{"compound": "molybdenum mononitride (MoN)", "space_group": "Pnma, #62", "system": "interstitial sulfur (S_{i}) diffusion, host N pushed off its site and replaced by S in the relaxed initial state", "method": "RPBE on rescaled r2SCAN geometries", "remark": "not checked against measurements; the small cell strains the interstitial, raising its energy; the barrier along one axis is at rougher settings; a lower path may have been missed", "migration energy Em along [010] excluding zero-point energy [eV]": 4.40, "diffusion barrier along [010] with r2SCAN zero-point correction [eV]": 4.37}
{"compound": "nickel monosilicide (NiSi)", "space_group": "Pnma, #62", "system": "interstitial bromine (Br_{i}) diffusion, host Si pushed off its site and replaced by Br in the relaxed initial state", "method": "r²SCAN", "remark": "not checked against measurements; the small cell strains the interstitial, raising its energy; the small cell strains the saddle, raising its energy; reaching this path from the most stable site may cost more", "migration energy Em along [010] excluding zero-point energy [eV]": 1.95, "energy barrier to diffusion along [010] with zero-point correction [eV]": 1.95}